{"compound": "second intermediate in the aqueous oxidation of the Si-P bond of SiH2(OH)-PH2 (a cluster model of phosphorus-doped silicon) by H2SO5", "system": "3 further explicit waters, etchant at 1 mol/L, its parts already together, multistep oxidation; at this point: with the bond whole after the oxidant has split", "method": "B3LYP-D4/C-PCM", "Si-P distance (bond to the leaving group) [Å]": 2.298}